Calculated properties

Compound  Symmetry  Method  Result
Lu-Pd-Zn compound LuPdZn  P-62m, hexagonal  r²SCAN  cell volume per atom 18.6 Å3/atom
Na2CaP4O12  P4/nbm  r²SCAN shifted to the HSE06 gap  long-wavelength refractive index 1.58; high-frequency relative permittivity 2.51; optical constant n at 589 nm 1.59; Δn (long-wavelength limit) 0.014; optical birefringence at 589 nm 0.014; Abbe number 82
V4CrCo  P4/mmm  r²SCAN  real part of the dielectric function at 633 nm 1.8; ε″(633 nm) 30
La-Rh-Ga compound La2RhGa  P21/m, monoclinic  r²SCAN  number of 5d electrons per lanthanum atom in filled states 2.1; band center ε_5d − EF of occupied La states -1.86 eV; number of 4f electrons per lanthanum atom in filled states 0.2; band center ε_4f − EF of occupied La states -1.64 eV; number of 4d electrons per rhodium atom in filled states 8.3; band center ε_4d − EF of occupied Rh states -2.55 eV
Hf-Rh-Au compound Hf3Rh2Au3  P-62m, hexagonal  r²SCAN  bulk modulus 166 GPa
Pd6Cu2Au  Fmmm  r²SCAN  E_f -0.07 eV/atom
Gd-Hg compound GdHg3  P63/mmc, hexagonal  r²SCAN  volume scaling exponent of the magnetic moment 0.05; K 66.4 GPa
Rb2MnSiTe4  I-42m, tetragonal  HSE06  calculated smallest valence-to-conduction band separation at the same k-point 2.12 eV; bandgap calculated with spin–orbit coupling (SOC) 1.77 eV
CoNi2Pd  P4/mmm  r²SCAN  imaginary part of the interband dielectric function at 0.5 eV 92; imaginary part of the interband dielectric function at 0.75 eV 69; imaginary part of the interband dielectric function at 1 eV 51; imaginary part of the interband dielectric function at 1.25 eV 37; imaginary part of the interband dielectric function at 1.5 eV 30; imaginary part of the interband dielectric function at 2 eV 17
double perovskite LiPr2IrO6  -  r²SCAN  bulk modulus 116 GPa
parkerite-type Pd3Bi2Se2  -  r²SCAN  bulk modulus 59 GPa
V-Fe-Co compound V12FeCo3  Pmmm, orthorhombic  r²SCAN  maximum local spin magnetic moment μ_spin within a sphere 1.41 μB